{"formula": "β-Si3N4", "sg": "P63/m", "case": "vacancy of N, charge 0, spin 1/2, on the N site with 3 Si at a mean 1.73 Å, about Cs symmetry", "xc": "PBEsol on HSE06 geometries", "total nitrogen spin population [electrons]": 0.32, "total silicon spin population [electrons]": 0.68}